Computed values

transition-state theory on rev-vdW-DF2//r²SCAN+rVV10 predicts that trimethylindium adsorbed on a full inhibitor layer of (dimethylamino)trimethylsilane (bound by SiMe3(NMe2) → SiC5H14N* + ½ H2; 2.0 per nm²), less one molecule per cell, on bare Mo(110) (1.54 nm² cell, gas at 10 Pa) (remark: not checked against measurements; with estimated vibrations) has a log₁₀ of the equilibrium fractional surface coverage of the undissociated molecule at 250 °C, reactions excluded of -7.6.